Simulation summary

With r2SCAN+rVV10, we obtain for Al0.67Sc0.33N:Y (16.7 cat%), layered hexagonal structure with the layers fixed flat (fully relaxed, single Al24Sc16Y8N48 SQS) a mean Bader charge of Al of 2.49 e, a mean Bader charge of Sc of 1.88 e, a mean Bader charge of Y of 1.96 e and a mean Bader charge of N of -2.20 e. With r2SCAN+rVV10, we obtain for wurtzite AlN co-doped with Zn (16.7% of cation sites) and Ge (16.7% of cation sites) (fully relaxed, single Al32Zn8Ge8N48 SQS) a mean Bader charge of Al of 2.50 e, a mean Bader charge of Zn of 1.11 e, a mean Bader charge of Ge of 2.07 e and a mean Bader charge of N of -2.20 e.